Simulation summary

crystal	symmetry	system	method	remark	result
aqueous conversion of [VO2(H2PO4)(H2O)3] (distorted octahedral, singlet, ligand bound by 1 phosphoryl O, protonated at phosphoryl O ×2) to [VO(H2PO4)(OH)2] (tetrahedral, singlet, ligand bound by 1 phosphoryl O, protonated at phosphoryl O ×2)	-	balanced by liquid water; ligand, in any protonation state: phosphate	LC-ωPBE-D3(BJ)/SMD//B3LYP-D4 with no outer waters	not checked against measurements	standard Gibbs free energy change at 25 °C -25.3 kJ mol⁻¹
CH3NC* → CH2NC* + H* on Co/Si-terminated CoSi(100)	-	-	optB88-vdW//rev-vdW-DF2	the same calculation in rev-vdW-DF2 missed its lab check	reaction barrier measured from the adsorbed reactant 1.14 eV
a-InGaZnO4 (cooling rate 3 K/ps)	-	O atom (bonded to 1 In, 1 Ga and 2 Zn; 2.78 Å from the defect) at an O vacancy holding one H (charge -1; as H on metal; the missing O was bonded to 3 Ga; nearest metals Ga at 1.9 Å, Ga at 2.4 Å, Ga at 2.5 Å, Ga at 2.7 Å and Zn at 3.4 Å)	HSE06 on r2SCAN geometries	such values missed their lab check; a learned potential made the glass; it may ionize in a larger cell; metals trap two of the electrons, and in HSE06 such forms are almost never as stable as charge +1	¹⁷O C_Q -3.85 MHz
Mg at the Σ3 (111)[1-10] STGB in bcc Mo	-	substitutional solute on the Mo site, 1.45 atoms nm⁻²	PBEsol + Landauer transport	the same calculation in r2SCAN missed its lab check on pure metals' clean boundaries; may not be converged	ΔRA relative to the clean boundary 0.026 fΩ m²; AR 0.798 fΩ m²; mean probability of electron backscattering at the interface 50.0 %; Landauer conductance divided by cross-sectional area 0.6264 ×10¹⁵ S/m²
monoclinic HfO2	P21/c	Al on Hf's site next to a vacancy of O, charge +2, spin 1/2, on the O site with 3 Hf at a mean 2.08 Å, about C1 symmetry, nucleus: O with 1 Al at 1.86 Å and 1 Hf at 2.13 Å, with the most spin	PBEsol on HSE06 geometries	-	Fermi contact hyperfine coupling a_iso of ¹⁷O -28.1 MHz; anisotropic part b of the ¹⁷O hyperfine interaction (A∥ = a_iso + 2b) -95.0 MHz; electric quadrupole interaction constant eQV_zz/h of O-17 -8.43 MHz; Voronoi spin population of the atom 0.626 electrons
silanol-terminated SiO2 (α-cristobalite, (101) face) with 4.9 single ≡Si–OH sites per nm²	-	C atom (in C8H21HfN2; bonded to 2 H, N and C; C-N 1.46 Å, C-C 1.53 Å; one of 3 alike) of the adsorbed product of the step O-Hf(NEt2)3* → O-HfH(NEt2)2* + EtN=CHMe (earlier: Hf(NEt2)4 binds at O-H and loses NEt2 as HNEt2), adsorbed at an areal density of 0.61/nm²	r2SCAN ΔSCF on r2SCAN+rVV10 geometries	not checked against measurements; the product may have lower forms	core-level C 1s binding-energy shift (relative to C bonded to 2 H, N and C in gaseous Hf(NEt2)4) -0.04 eV; initial-state part of the C 1s shift (relative to C bonded to 2 H, N and C in gaseous Hf(NEt2)4) 0.43 eV; final-state (screening) part of the C 1s shift (relative to C bonded to 2 H, N and C in gaseous Hf(NEt2)4) -0.47 eV
bare copper(100)	-	reaction Hf(NEtMe)4 → Hf(NEtMe)3* + NEtMe* (Hf(NEtMe)4 = tetrakis(ethylmethylamido)hafnium), supercell area of 1.01 nm²	r2SCAN+rVV10	crowded by its periodic images	q_Bader of the reacting Cu atom at the transition state 0.06 e; q_Bader of the reacting Hf atom at the transition state 2.28 e; q_Bader of the reacting N atom at the transition state -1.17 e
amorphous InGaO_x (In/Ga = 1/2)	-	O atom (bonded to 2 In and 2 Ga at 1.93 to 2.26 Å), quenched, defect-free, sample ID 2	HSE06 on r2SCAN geometries	such values missed their lab check; a learned potential made the glass	¹⁷O C_Q 2.22 MHz